Computed values

monoclinic MnGeBr4 (C2/m) by r2SCAN+U+rVV10 => convex hull distance ΔE_hull 10 meV/atom, ρ 4.40 g/cm3
orthorhombic YGeSi (Cmcm) by r²SCAN => real relative permittivity (n² − k²) at 633 nm -2.9, imaginary part of the dielectric function at 633 nm 15